Q: What does r2SCAN give for an O atom (bonded to 2 Ga and 1 Zn; 2.36 Å from the defect) at an O vacancy (charge +2; the missing O was bonded to 2 In and 1 Ga; nearest metals Ga at 2.0 Å, In at 2.4 Å, In at 2.4 Å, Zn at 3.1 Å and Ga at 3.3 Å) in amorphous In-Ga-Zn oxide (In:Ga:Zn = 2:1:2) (remark: not checked against measurements; a learned potential made the glass; without the cell's charged background, about 0.2 eV higher per unit of positive charge; with the core hole its sign may differ)?
A: The initial-state O 1s binding-energy shift (relative to its element's mean in the defect-free film) is 0.80 eV and the initial-state O 1s binding-energy shift (relative to the same atom without the defect) is 0.81 eV.

Task: estimate the r2SCAN result for an O atom (bonded to 2 In and 2 Zn; 2.54 Å from the defect) at an O vacancy (charge +2; the missing O was bonded to 2 In and 2 Zn; nearest metals Zn at 2.2 Å, Zn at 2.2 Å, Ga at 2.7 Å, In at 2.8 Å and In at 2.9 Å) in amorphous In-Ga-Zn oxide (In:Ga:Zn = 1:1:4) (remark: not checked against measurements; a learned potential made the glass; without the cell's charged background, about 0.2 eV higher per unit of positive charge; with the core hole its sign may differ).
Answer: initial-state O 1s binding-energy shift (relative to its element's mean in the defect-free film) -0.35 eV and initial-state O 1s binding-energy shift (relative to the same atom without the defect) 0.30 eV

Task: estimate the r2SCAN result for an O atom (bonded to 3 In; 3.53 Å from the defect) at interstitial H (charge +1; as a hydroxyl; nearest metals Zn at 2.5 Å, In at 2.6 Å, In at 2.7 Å, In at 2.9 Å and In at 3.1 Å) in amorphous In-Zn oxide (In:Zn = 5:1) (remark: not checked against measurements; a learned potential made the glass; without the cell's charged background, about 0.2 eV higher per unit of positive charge; with the core hole its sign may differ).
Answer: initial-state O 1s binding-energy shift (relative to its element's mean in the defect-free film) 0.17 eV and initial-state O 1s binding-energy shift (relative to the same atom without the defect) -0.04 eV

Q: What does r2SCAN give for an O atom (bonded to 4 Zn; 2.91 Å from the defect) at interstitial H (charge +1; as a hydroxyl; nearest metals Zn at 2.3 Å, Zn at 2.3 Å, Zn at 2.6 Å, Zn at 2.6 Å and Zn at 2.7 Å) in amorphous ternary oxide containing indium and zinc in a mole ratio of 1 to 5 (remark: not checked against measurements; a learned potential made the glass; without the cell's charged background, about 0.2 eV higher per unit of positive charge; with the core hole its sign may differ)?
A: The initial-state O 1s binding-energy shift (relative to its element's mean in the defect-free film) is 0.18 eV and the initial-state O 1s binding-energy shift (relative to the same atom without the defect) is 0.00 eV.

Task: estimate the r2SCAN result for an O atom (bonded to 1 In, 1 Ga and 1 Zn; 3.86 Å from the defect) at an O vacancy (charge +2; the missing O was bonded to 3 Ga; nearest metals Ga at 1.7 Å, Ga at 2.3 Å, Ga at 2.3 Å, Ga at 3.4 Å and Ga at 3.6 Å) in amorphous In-Ga-Zn-O (In:Ga:Zn = 1:4:1) (remark: not checked against measurements; a learned potential made the glass; without the cell's charged background, about 0.2 eV higher per unit of positive charge; with the core hole its sign may differ).
Answer: initial-state O 1s binding-energy shift (relative to its element's mean in the defect-free film) 0.26 eV and initial-state O 1s binding-energy shift (relative to the same atom without the defect) 0.45 eV

Q: What does r2SCAN give for an O atom (bonded to 3 Ga; 2.58 Å from the defect) at an O vacancy (charge 0; the missing O was bonded to 3 Ga; nearest metals Ga at 1.4 Å, Ga at 1.7 Å, Ga at 2.3 Å, Ga at 3.0 Å and Ga at 3.6 Å) in Ga₂O₃ with an amorphous structure (remark: not checked against measurements; a learned potential made the glass; with the core hole its sign may differ)?
A: The initial-state O 1s binding-energy shift (relative to its element's mean in the defect-free film) is 0.17 eV and the initial-state O 1s binding-energy shift (relative to the same atom without the defect) is -0.21 eV.

Task: estimate the r2SCAN result for an O atom (bonded to 1 In and 2 Ga; 2.12 Å from the defect) at interstitial H (charge +1; as a hydroxyl; nearest metals Ga at 2.4 Å, Zn at 2.6 Å, Ga at 2.7 Å, Ga at 3.3 Å and In at 3.4 Å) in amorphous In-Ga-Zn oxide (In:Ga:Zn = 1:2:1) (remark: not checked against measurements; a learned potential made the glass; without the cell's charged background, about 0.2 eV higher per unit of positive charge; with the core hole its sign may differ).
Answer: initial-state O 1s binding-energy shift (relative to its element's mean in the defect-free film) 0.07 eV and initial-state O 1s binding-energy shift (relative to the same atom without the defect) 0.23 eV

Q: What does r2SCAN give for an O atom (neighbours Zn at 2.05 Å (which has 4 O), In at 2.09 Å (5 O), In at 2.22 Å (6 O), In at 2.22 Å (6 O); 3.5 Å from the defect) at an O vacancy holding one H (charge -1; as H on metal; the missing O was bonded to 2 In and 1 Zn; nearest metals In at 1.4 Å, In at 2.0 Å, Zn at 3.1 Å, Zn at 3.2 Å and In at 3.7 Å) in amorphous ternary oxide containing indium and zinc in a mole ratio of 2 to 1 (remark: not checked against measurements; a learned potential made the glass; metals trap two of the electrons, and in HSE06 such forms are almost never as stable as charge +1; includes a lasting rearrangement of the glass; without the cell's charged background, about 0.2 eV higher per unit of positive charge; with the core hole its sign may differ)?
A: The initial-state O 1s binding-energy shift (relative to its element's mean in the defect-free film) is 0.08 eV and the initial-state O 1s binding-energy shift (relative to the same atom without the defect) is 0.60 eV.

Q: What does r2SCAN give for an O atom (bonded to 3 In and 1 Ga; 3.93 Å from the defect) at an O vacancy with one H 4.0 Å away (charge -1; as H on metal; the missing O was bonded to 2 In and 2 Zn; the metals nearest to the vacant site are Ga at 1.6 Å, In at 1.6 Å, Zn at 2.1 Å, Ga at 3.2 Å and Zn at 3.4 Å) in amorphous In-Ga-Zn-O (In:Ga:Zn = 3:1:1) (remark: not checked against measurements; a learned potential made the glass; it may ionize in a larger cell; metals trap two of the electrons, and in HSE06 such forms are almost never as stable as charge +1; without the cell's charged background, about 0.2 eV higher per unit of positive charge; with the core hole its sign may differ)?
A: The initial-state O 1s binding-energy shift (relative to its element's mean in the defect-free film) is 0.23 eV and the initial-state O 1s binding-energy shift (relative to the same atom without the defect) is -0.01 eV.

Task: estimate the r2SCAN result for an O atom (bonded to 3 In and 1 Ga; 3.07 Å from the defect) at an O vacancy holding two H (charge 0; as one H on metal and a hydroxyl; the missing O was bonded to 3 In; nearest metals In at 2.0 Å, In at 2.2 Å, In at 2.3 Å, Zn at 3.0 Å and In at 3.2 Å) in amorphous InGaZnO4 (remark: not checked against measurements; a learned potential made the glass; includes a lasting rearrangement of the glass; with the core hole its sign may differ).
Answer: initial-state O 1s binding-energy shift (relative to its element's mean in the defect-free film) 0.56 eV and initial-state O 1s binding-energy shift (relative to the same atom without the defect) -0.13 eV

Task: estimate the r2SCAN result for an O atom (bonded to 2 In and 2 Zn; 3.09 Å from the defect) at an O vacancy holding one H (charge -1; as H on metal; the missing O was bonded to 2 In and 2 Zn; nearest metals In at 1.9 Å, Zn at 2.1 Å, Zn at 2.1 Å, In at 2.2 Å and Zn at 3.5 Å) in amorphous ternary oxide containing indium and zinc in a mole ratio of 1 to 2 (remark: not checked against measurements; a learned potential made the glass; it may ionize in a larger cell; metals trap two of the electrons, and in HSE06 such forms are almost never as stable as charge +1; without the cell's charged background, about 0.2 eV higher per unit of positive charge; with the core hole its sign may differ).
Answer: initial-state O 1s binding-energy shift (relative to its element's mean in the defect-free film) 0.04 eV and initial-state O 1s binding-energy shift (relative to the same atom without the defect) -0.08 eV

Task: estimate the r2SCAN result for an O atom (bonded to 2 In and 1 Ga; 3.00 Å from the defect) at an O vacancy (charge 0; the missing O was bonded to 3 In and 1 Zn; nearest metals In at 1.9 Å, In at 2.2 Å, Zn at 2.5 Å, In at 2.6 Å and Ga at 3.2 Å) in amorphous In-Ga-Zn-O (In:Ga:Zn = 4:1:1) (remark: not checked against measurements; a learned potential made the glass; with the core hole its sign may differ).
Answer: initial-state O 1s binding-energy shift (relative to its element's mean in the defect-free film) -0.32 eV and initial-state O 1s binding-energy shift (relative to the same atom without the defect) -0.08 eV

Task: estimate the r2SCAN result for an O atom (bonded to 1 In and 2 Ga; 2.54 Å from the defect) at interstitial H (charge +1; as a hydroxyl; nearest metals Ga at 2.4 Å, In at 2.6 Å, Ga at 2.8 Å, Ga at 2.9 Å and In at 3.0 Å) in amorphous ternary oxide containing indium and gallium in a mole ratio of 2 to 1 (remark: not checked against measurements; a learned potential made the glass; without the cell's charged background, about 0.2 eV higher per unit of positive charge; with the core hole its sign may differ).
Answer: initial-state O 1s binding-energy shift (relative to its element's mean in the defect-free film) 0.05 eV and initial-state O 1s binding-energy shift (relative to the same atom without the defect) 0.04 eV

Task: estimate the r2SCAN result for an O atom (bonded to 1 Ga and 2 Zn; 3.09 Å from the defect) at an O vacancy (charge 0; the missing O was bonded to 1 Ga and 3 Zn; nearest metals Zn at 1.4 Å, Zn at 1.8 Å, Zn at 1.9 Å, Ga at 3.0 Å and Zn at 3.4 Å) in amorphous ternary oxide containing gallium and zinc in a mole ratio of 1 to 5 (remark: not checked against measurements; a learned potential made the glass; includes a lasting rearrangement of the glass; with the core hole its sign may differ).
Answer: initial-state O 1s binding-energy shift (relative to its element's mean in the defect-free film) -0.20 eV and initial-state O 1s binding-energy shift (relative to the same atom without the defect) 0.10 eV

Task: estimate the r2SCAN result for an O atom (bonded to 3 Ga; 3.01 Å from the defect) at an O vacancy (charge +2; the missing O was bonded to 1 In and 2 Ga; nearest metals Ga at 1.9 Å, Ga at 2.1 Å, In at 2.4 Å, In at 3.4 Å and In at 3.6 Å) in amorphous ternary oxide containing indium and gallium in a mole ratio of 1 to 1 (remark: not checked against measurements; a learned potential made the glass; without the cell's charged background, about 0.2 eV higher per unit of positive charge; with the core hole its sign may differ).
Answer: initial-state O 1s binding-energy shift (relative to its element's mean in the defect-free film) 0.89 eV and initial-state O 1s binding-energy shift (relative to the same atom without the defect) 0.21 eV

Task: estimate the r2SCAN result for an O atom (bonded to 1 In and 3 Ga; to 1 In and 2 Ga without the defect; 3.87 Å from the defect) at interstitial H (charge -1; as H on metal; nearest metals In at 1.8 Å, Ga at 2.0 Å, Zn at 2.0 Å, Ga at 2.8 Å and Ga at 3.1 Å) in amorphous In-Ga-Zn-O (In:Ga:Zn = 3:2:1) (remark: not checked against measurements; a learned potential made the glass; usually not the lowest form at this charge; without the cell's charged background, about 0.2 eV higher per unit of positive charge; with the core hole its sign may differ).
Answer: initial-state O 1s binding-energy shift (relative to its element's mean in the defect-free film) 0.68 eV and initial-state O 1s binding-energy shift (relative to the same atom without the defect) 0.55 eV

Q: What does r2SCAN give for an O atom (bonded to 1 Ga and 3 Zn; 3.58 Å from the defect) at interstitial H (charge +1; as a hydroxyl; nearest metals Zn at 2.5 Å, Ga at 2.7 Å, In at 2.8 Å, Zn at 3.0 Å and Zn at 3.1 Å) in amorphous In-Ga-Zn-O (In:Ga:Zn = 1:3:6) (remark: not checked against measurements; a learned potential made the glass; without the cell's charged background, about 0.2 eV higher per unit of positive charge; with the core hole its sign may differ)?
A: The initial-state O 1s binding-energy shift (relative to its element's mean in the defect-free film) is 0.08 eV and the initial-state O 1s binding-energy shift (relative to the same atom without the defect) is -0.28 eV.

Q: What does r2SCAN give for an O atom (bonded to 1 In and 2 Ga; to 1 In and 3 Ga without the defect; 3.24 Å from the defect) at an O vacancy holding two H (charge 0; as two H on metals; the missing O was bonded to 3 Ga; nearest metals Ga at 2.0 Å, Ga at 2.1 Å, Ga at 2.5 Å, Ga at 3.4 Å and In at 3.5 Å) in amorphous In-Ga oxide (In:Ga = 1:5) (remark: not checked against measurements; a learned potential made the glass; with the core hole its sign may differ)?
A: The initial-state O 1s binding-energy shift (relative to its element's mean in the defect-free film) is 0.15 eV and the initial-state O 1s binding-energy shift (relative to the same atom without the defect) is -0.38 eV.

Task: estimate the r2SCAN result for an O atom (bonded to 3 Ga; 2.86 Å from the defect) at an O vacancy holding one H (charge +1; as H on metal; the missing O was bonded to 2 Ga and 1 Zn; nearest metals Ga at 1.6 Å, Zn at 2.3 Å, Ga at 2.8 Å, Ga at 2.8 Å and Ga at 3.2 Å) in amorphous ternary oxide containing gallium and zinc in a mole ratio of 5 to 1 (remark: not checked against measurements; a learned potential made the glass; without the cell's charged background, about 0.2 eV higher per unit of positive charge; with the core hole its sign may differ).
Answer: initial-state O 1s binding-energy shift (relative to its element's mean in the defect-free film) 0.42 eV and initial-state O 1s binding-energy shift (relative to the same atom without the defect) -0.07 eV

Task: estimate the r2SCAN result for an O atom (bonded to 1 In and 3 Zn; 3.48 Å from the defect) at interstitial H (charge +1; as a hydroxyl; nearest metals Zn at 2.2 Å, Zn at 2.4 Å, Zn at 2.4 Å, Zn at 2.5 Å and Zn at 3.2 Å) in amorphous In-Ga-Zn-O (In:Ga:Zn = 2:1:3) (remark: not checked against measurements; a learned potential made the glass; includes a lasting rearrangement of the glass; without the cell's charged background, about 0.2 eV higher per unit of positive charge; with the core hole its sign may differ).
Answer: initial-state O 1s binding-energy shift (relative to its element's mean in the defect-free film) 0.10 eV and initial-state O 1s binding-energy shift (relative to the same atom without the defect) 0.04 eV

Task: estimate the r2SCAN result for an O atom (bonded to 4 In; 3.46 Å from the defect) at an O vacancy (charge 0; the missing O was bonded to 4 In; nearest metals In at 1.7 Å, In at 2.2 Å, In at 2.4 Å, In at 2.8 Å and In at 3.3 Å) in amorphous ternary oxide containing indium and gallium in a mole ratio of 3 to 1 (remark: not checked against measurements; a learned potential made the glass; it may ionize in a larger cell; with the core hole its sign may differ).
Answer: initial-state O 1s binding-energy shift (relative to its element's mean in the defect-free film) 0.10 eV and initial-state O 1s binding-energy shift (relative to the same atom without the defect) -0.12 eV

Q: What does r2SCAN give for an O atom (bonded to 1 In and 3 Zn; 3.18 Å from the defect) at an O vacancy with one H 2.5 Å away (charge -1; as H on metal; the missing O was bonded to 3 In; the metals nearest to the vacant site are In at 1.9 Å, In at 2.2 Å, In at 2.4 Å, In at 2.5 Å and Ga at 3.6 Å) in amorphous In-Ga-Zn-O (In:Ga:Zn = 5:1:6) (remark: not checked against measurements; a learned potential made the glass; it may ionize in a larger cell; metals trap two of the electrons, and in HSE06 such forms are almost never as stable as charge +1; includes a lasting rearrangement of the glass; without the cell's charged background, about 0.2 eV higher per unit of positive charge; with the core hole its sign may differ)?
A: The initial-state O 1s binding-energy shift (relative to its element's mean in the defect-free film) is 0.14 eV and the initial-state O 1s binding-energy shift (relative to the same atom without the defect) is 0.17 eV.

Q: What does r2SCAN give for an O atom (bonded to 4 Zn; 3.93 Å from the defect) at an O vacancy with one H 3.0 Å away (charge -1; as H on metal; the missing O was bonded to 1 Ga and 2 Zn; the metals nearest to the vacant site are Ga at 1.6 Å, Zn at 1.7 Å, Zn at 2.0 Å, Zn at 3.0 Å and Zn at 3.2 Å) in amorphous In-Ga-Zn oxide (In:Ga:Zn = 5:1:3) (remark: not checked against measurements; a learned potential made the glass; it may ionize in a larger cell; metals trap two of the electrons, and in HSE06 such forms are almost never as stable as charge +1; without the cell's charged background, about 0.2 eV higher per unit of positive charge; with the core hole its sign may differ)?
A: The initial-state O 1s binding-energy shift (relative to its element's mean in the defect-free film) is -0.21 eV and the initial-state O 1s binding-energy shift (relative to the same atom without the defect) is -0.01 eV.

Task: estimate the r2SCAN result for an O atom (bonded to 3 Ga; 3.57 Å from the defect) at an O vacancy (charge 0; the missing O was bonded to 2 In and 2 Ga; nearest metals In at 1.9 Å, Ga at 1.9 Å, Ga at 2.4 Å, In at 2.4 Å and In at 3.6 Å) in amorphous In-Ga-Zn-O (In:Ga:Zn = 2:3:1) (remark: not checked against measurements; a learned potential made the glass; with the core hole its sign may differ).
Answer: initial-state O 1s binding-energy shift (relative to its element's mean in the defect-free film) 0.76 eV and initial-state O 1s binding-energy shift (relative to the same atom without the defect) 0.09 eV

Task: estimate the r2SCAN result for an O atom (bonded to 2 Ga and 1 Zn; 3.09 Å from the defect) at an O vacancy holding one H (charge +1; as H on metal; the missing O was bonded to 2 Ga and 1 Zn; nearest metals Ga at 1.7 Å, Zn at 2.0 Å, Ga at 2.5 Å, Zn at 2.9 Å and Ga at 3.1 Å) in amorphous Ga-Zn oxide (Ga:Zn = 2:1) (remark: not checked against measurements; a learned potential made the glass; includes a lasting rearrangement of the glass; without the cell's charged background, about 0.2 eV higher per unit of positive charge; with the core hole its sign may differ).
Answer: initial-state O 1s binding-energy shift (relative to its element's mean in the defect-free film) 0.34 eV and initial-state O 1s binding-energy shift (relative to the same atom without the defect) 0.40 eV

Q: What does r2SCAN give for an O atom (bonded to 4 In; 3.97 Å from the defect) at an O vacancy with one H 3.4 Å away (charge -1; as H on metal; the missing O was bonded to 1 In, 1 Ga and 2 Zn; the metals nearest to the vacant site are In at 1.4 Å, In at 2.1 Å, In at 2.1 Å, Zn at 3.0 Å and Ga at 3.4 Å) in amorphous In-Ga-Zn-O (In:Ga:Zn = 4:2:3) (remark: not checked against measurements; a learned potential made the glass; metals trap two of the electrons, and in HSE06 such forms are almost never as stable as charge +1; without the cell's charged background, about 0.2 eV higher per unit of positive charge; with the core hole its sign may differ)?
A: The initial-state O 1s binding-energy shift (relative to its element's mean in the defect-free film) is -0.16 eV and the initial-state O 1s binding-energy shift (relative to the same atom without the defect) is -0.15 eV.

Task: estimate the r2SCAN result for an O atom (bonded to 2 In and 2 Ga; 3.21 Å from the defect) at an O vacancy holding one H (charge +1; as H on metal; the missing O was bonded to 3 Ga; nearest metals Ga at 1.7 Å, Ga at 1.9 Å, Ga at 2.2 Å, In at 3.2 Å and Ga at 3.7 Å) in amorphous ternary oxide containing indium and gallium in a mole ratio of 1 to 2 (remark: not checked against measurements; a learned potential made the glass; includes a lasting rearrangement of the glass; without the cell's charged background, about 0.2 eV higher per unit of positive charge; with the core hole its sign may differ).
Answer: initial-state O 1s binding-energy shift (relative to its element's mean in the defect-free film) 0.80 eV and initial-state O 1s binding-energy shift (relative to the same atom without the defect) -0.10 eV

Task: estimate the r2SCAN result for an O atom (bonded to 4 Zn; 2.96 Å from the defect) at interstitial H (charge -1; as a hydroxyl; nearest metals Zn at 2.4 Å, Zn at 2.4 Å, Zn at 2.7 Å, Zn at 2.8 Å and Zn at 2.9 Å) in amorphous ternary oxide containing indium and zinc in a mole ratio of 1 to 3 (remark: not checked against measurements; a learned potential made the glass; it may ionize in a larger cell; metals trap two of the electrons, and in HSE06 such forms are almost never as stable as charge +1; includes a lasting rearrangement of the glass; without the cell's charged background, about 0.2 eV higher per unit of positive charge; with the core hole its sign may differ).
Answer: initial-state O 1s binding-energy shift (relative to its element's mean in the defect-free film) -0.17 eV and initial-state O 1s binding-energy shift (relative to the same atom without the defect) -0.45 eV